Calculations on SnPbGe2Si8 in No. 1 (under biaxial strain of -1.2% in the (010) plane) with r2SCAN yield a longest Ge bond length in the first coordination shell of 2.680 Å and a relative change in the (010) interplanar spacing of 0.692 %.

Calculations on Ge3Se4O2 in No. 1 with r2SCAN yield a longest Ge bond length in the first coordination shell of 1.787 Å.

Calculations on SnCGeSi5 in Pmm2 with r2SCAN yield a longest Ge bond length in the first coordination shell of 2.376 Å.

With PBEsol, we obtain for SnGe5C2 in No. 35 (at 4 GPa) (remark: doubtful: the cell's symmetry or starting geometry may have kept it from a lower structure) a longest Ge bond length in the first coordination shell of 2.505 Å and a volume change of -3.973 %.

With HSE06, we obtain for SnGeSi6 in No. 25 (at 3 GPa) a longest Ge bond length in the first coordination shell of 2.389 Å and a volume change of -3.219 %.

Calculations on TiGeSi2O8 in No. 71 (under biaxial strain of -0.8% in the (001) plane) with r2SCAN yield a longest Ge bond length in the first coordination shell of 1.953 Å and a relative change in the (001) interplanar spacing of 0.193 %.

With r2SCAN, we obtain for Si2GeSn in No. 42 (uniaxially strained by +1.5% along [001]) a longest Ge bond length in the first coordination shell of 2.601 Å and a mean ε_trans of -0.417 %.

Calculations on Sn2Ge3S2Te3 in No. 8 (uniaxially strained by +0.5% along [100]) with HSE06 (remark: doubtful: two programs disagree under PBEsol) yield a longest Ge bond length in the first coordination shell of 3.335 Å.

Calculations on SiGeCl4 in No. 31 (under biaxial strain of +2% in the (100) plane) with HSE06+D3 yield a longest Ge bond length in the first coordination shell of 2.407 Å and a relative change in the (100) interplanar spacing of -0.230 %.